AuIrO2 (P63/mmc) / HISS / mean electron effective mass: 0.72 electron masses
AuBiKRb (P2_1/m, monoclinic) / BEEF-vdW / mean electron effective mass: 0.20 electron masses